* Mg2ZnSi3N6 (space group Cm, no. 8): PBE+D3(BJ) volumetric mass density 3.664 g cm⁻³, average nearest-neighbor distance 1.779 Å, a-axis lattice constant 5.297 Å, unit-cell edge length b 9.172 Å, unit-cell edge length c 5.555 Å, angle β between the conventional lattice vectors a and c 108.6 degrees